DFT results

| Formula | System | Method | Remark | ¹⁷O QCC (C_Q) [MHz] |
|---|---|---|---|---|
| amorphous InGaZnO4 of low density (5.53 g/cm³) | O atom (bonded to 4 In; 3.03 Å from the defect) at an O vacancy holding one H (charge +1; as H on metal; the missing O was bonded to 2 In and 1 Ga; nearest metals Ga at 2.0 Å, In at 2.1 Å, In at 2.7 Å, Ga at 3.0 Å and Zn at 3.3 Å) | LAK on r²SCAN geometries | such values missed their lab check; a learned potential made the glass | -2.15 |